{"compound": "IrP2", "space_group": "P2_1/c", "method": "v2-sregTM", "onset of strong absorption (10 per μm) [eV]": 1.928, "reflectance at 589 nm [%]": 43.42, "refractive index at 589 nm": 4.755, "extinction coefficient at 589 nm": 0.705, "refractive index at 193 nm": 2.165, "extinction coefficient at 193 nm": 2.559}
{"compound": "Sc6MoAs2 (10-10)", "space_group": "P-62m", "system": "t_film = 12.6 Å", "method": "PBEsol", "work function [eV]": 2.9}